DFT results

Formula & Space group & Case & Functional & Remark & Result \\
\hline
clean molybdenum (110) surface & - & reaction MoCp2H2 → MoH(C5H5)2* + H* (MoCp2H2 = bis(cyclopentadienyl)dihydridomolybdenum) at a full inhibitor layer of butanethiol (bound by BuSH → C4H9S* + ½ H2; 5.9 per nm²), cell footprint 1.54 nm², gas pressure set to 10 Pa & transition-state theory on rev-vdW-DF2//r2SCAN+rVV10 & not checked against measurements; from a constrained structure, not a true saddle; the inhibitors move aside, over an unknown barrier; the top may be a constrained point on the way into the layer; with estimated vibrations & Arrhenius activation energy for reaction from the adsorbed state (250 °C) 3.92 eV; log10 of the rate constant from the adsorbed state in s⁻¹ at 250 °C -25.7; log10 of the reaction probability at 250 °C -40.4 \\
interstitial N at the Σ11 (113)[1-10] symmetric tilt grain boundary in L12 Al3Sc & - & Γ = 1/1.11 atoms/nm² & DFT-PBEsol & not checked against measurements & Rice-Wang embrittlement energy per solute atom, signed negative for embrittlers and positive for cohesion enhancers, solute at its lowest-energy site on either fracture surface -0.34 eV \\
surface-bound NbBr on silicon-terminated NbSi₂(10-12) & - & - & rev-vdW-DF2 & - & q_Bader(ads) 0.49 e; change in work function due to adsorption of one adsorbate per 1.53 nm² 0.16 eV; maximum harmonic vibrational wavenumber of the adsorbate 296 cm⁻¹ \\
Yb-substituted wurtzite GaN (8.33% cation-site substitution) & - & zero stress, one Ga₄₄Yb₄N₄₈ special quasirandom structure (SQS) & DFT-r2SCAN & not checked against measurements & electromechanical coupling coefficient k_t² 2.9 % \\
vacant O site near the interface of the HfO₂/SiO₂ stack on the (001) face of Si & - & 1.6 Å into the amorphous SiO2 from interface 2, the first interface of SiO2 with HfO2, at a site bonded to 2 Si, Fermi level at the VBM of Si, against O2 molecules & DFT-HSE06 & one site in one model; not checked against measurements & defect formation energy in charge state 0 5.16 eV \\
hexagonal lanthanum oxide & P-3m1 & N substitutional on O next to a La vacancy defect (NO–VLa), charge +1, spin 1/2, on the O site with 4 La at a mean 2.39 Å, about C1 symmetry, nucleus: La with 6 O at 2.34 to 2.56 Å and 1 N at 3.26 Å, 3.26 Å from the atom with the most spin & DD-PBE0 on HSE06 geometries & the isotropic part lacks core polarization & isotropic HFCC for lanthanum-139 -3.24 MHz; axial component T of the ¹³⁹La A-tensor (A∥ = a_iso + 2T) 0.91 MHz \\
gas-phase reaction Ti(hmds)(OMe)3 → Ti(OMe)3 + hmds & - & hmds: bis(trimethylsilyl)amido & a collision-limit estimate on ωB97M(2)//PBE0-D3(BJ) & not checked against measurements & log10 of the upper limit to the high-pressure-limit rate constant (s⁻¹) at 200 °C -19.1; log10 of the upper limit to the high-pressure-limit rate constant (s⁻¹) at 300 °C -11.7; log10 of the upper limit to the high-pressure-limit rate constant (s⁻¹) at 400 °C -6.5 \\
α-quartz SiO2 & P3221 & interstitial Pt, net spin 0 μB at charge +2 and 1 μB at charge +1 & DD-r2SCAN & a lower electronic state was found; such values missed their lab check & relaxation energy in charge state +2, from the equilibrium geometry of charge state +1 1.54 eV; dimensionless Huang–Rhys coupling constant S for the defect relaxing in charge state +2 from its charge +1 geometry 58; 1D effective phonon energy ħΩ, charge +2, +2/+1 CCD 22 meV; relaxation energy in charge state +1, from the equilibrium geometry of charge state +2 1.99 eV; dimensionless Huang–Rhys coupling constant S for the defect relaxing in charge state +1 from its charge +2 geometry 100; 1D effective phonon energy ħΩ, charge +1, +2/+1 CCD 17 meV \\